Simulation summary

## ordered Hf0.5Zr0.5O2 [Pc], Al_{Zr}-Ta_{Hf} associate, polar orthorhombic phase, Hf and Zr in alternate (001) planes, charge -1, spin 1/2, about C1 symmetry, nucleus: Hf with 7 O at 2.04 to 2.25 Å, 3.49 Å from the atom with the most spin
r2SCAN on HSE06 geometries results
site spin magnetisation (Voronoi-cell integration): 0.003 electrons

## Zn-Zr co-doped h-BN-like GaN (8.33% Zn, 8.33% Zr of cation sites), constrained to be planar, film constrained in plane to the (0001) net of the wurtzite phase, equibiaxial strain 0%, alloy modeled by one Ga40Zn4Zr4N48 SQS
r2SCAN+rVV10 results
remark: not checked against measurements
energy relative to the wurtzite film: 446.3 meV per formula unit

## HfO2(001) (monoclinic, fluorinated, bridging F: 7.6 nm⁻²), N atom (bonded to 2 C and Hf, and to Hf of the surface; one of 2 alike) of intact adsorbed HfCp(NMe2)3, surface coverage 0.95 nm⁻²
PBEsol ΔSCF on r2SCAN+rVV10 geometries results
remark: its lab check passed, but had no case like this; one of several forms of this termination; the surface is metastable, as it has a lower form
binding energy E_b of the nitrogen 1s level with respect to the vacuum level of the surface without adsorbates (calibrated to one measured line): 403.58 eV

## amorphous La2O3 with one added Ag atom, defect charge 0, energetically preferred site of each cell, arithmetic mean over cells
r2SCAN meta-GGA results
remark: this method missed its lab check; a learned potential made the glass
shortest interatomic distance from Ag: 2.25 Å

## cubic indium sesquioxide, N_{O}-W_{In} associate, charge +2, C1 symmetry, local vibrational mode: the 2nd highest of 6, mostly of atoms other than the defect's N
RPBE at r2SCAN's lattice results
remark: its lab check passed, but had no case like this
wave number within the harmonic approximation: 682 1/cm

## N_i in a-HfO2/a-SiO2 between (001)-oriented TiN electrodes with an O excess of 1.7 nm⁻², in the electrode's outer plane at interface 2 (with the amorphous SiO2), 8.6×10¹³ per cm²
LAK results
remark: one site in one model; not checked against measurements
defect formation energy at the electrode Fermi level, referenced to N2 molecules: 1.40 eV

## pristine (100) facet of Cu, ordered monolayer of the phosphonic acid C12H11O3P (R-PO(OH)2 → RPO3H* + ½ H2, R = biphenyl-4-yl), areal density 3.94 nm⁻², 2-molecule supercell
rev-vdW-DF2 results
remark: this kind of calculation missed its lab check; such changes were mostly too negative
ΔWF upon coating: -1.35 eV

## beta-gallia, Be_{Ga}-Cl_{O} associate, charge +2, at a 4-fold site of Ga and a 3-fold site of O, C1 symmetry, local vibrational mode: the highest of 2
r2SCAN meta-GGA results
remark: its lab check passed, but had no case like this; the ground state's spin is unsure
wave number within the harmonic approximation: 890 1/cm

## hexagonal La2O3 [P-3m1], N on O's site next to interstitial H, charge +1, spin 1/2, on the O site with 6 La at a mean 2.73 Å, about C1 symmetry, nucleus: N with 1 H at 1.03 Å and 6 La at 2.78 to 2.92 Å, part of the defect and with the most spin
HSE06 hybrid DFT results
remark: this charge is never the stable one
l = 1 component of the spin population in the atom's PAW sphere: 0.524 electrons

## Ir(hfac)(CO)2* → Ir(CF3C(O)CC(CF3)O)(CO)2* + H* on Ir(211) with 2.2 Si atoms nm⁻² preadsorbed, 1.82 nm² cell, hfac: hexafluoroacetylacetonate
r2SCAN+rVV10//rev-vdW-DF2 results
remark: the same calculation in rev-vdW-DF2 missed its lab check on clean surfaces' barriers
intrinsic activation energy of the surface step, from the adsorbed reactant: 0.58 eV
energy of the activated complex relative to the reactant in the gas phase: -3.59 eV

## bare TiO2 anatase (101) surface, surface Ti atom (bonded to 5 O, and to O of the adsorbate; 0.6 Å below the adsorbate-free surface's top heavy atom) beside intact adsorbed AlMe2(OiPr), surface coverage 0.86 nm⁻²
PBEsol ΔSCF on r2SCAN+rVV10 geometries results
remark: its lab check passed, but had no case like this; less sure, as electrons probably drifted into a level that the hole pulls down; less sure for a transition metal in a compound
Ti 2p3/2 chemical shift referenced to the substrate's own Ti 2p3/2 line: -0.02 eV

## non-crystalline In–Ga–Zn oxide with [In]:[Ga]:[Zn] = 1:3:6, Ga atom (with a share of the trapped electrons; neighbours O at 1.91, 1.92 and 1.96 Å; nearest metal Zn at 2.49 Å; 1.54 Å from the defect) at an O vacancy with one H 2.9 Å away (charge -1; as H on metal; the missing O was bonded to 1 Ga and 2 Zn; the metals nearest to the vacant site are Ga at 1.5 Å, Zn at 1.7 Å, Zn at 1.8 Å, Zn at 2.7 Å and Ga at 3.3 Å)
r2SCAN meta-GGA results
remark: such values missed their lab check; a learned potential made the glass; metals trap two of the electrons, and in HSE06 such forms are almost never as stable as charge +1
⁷¹Ga quadrupolar coupling constant C_Q: -22.8 MHz
quadrupole asymmetry parameter η: 0.39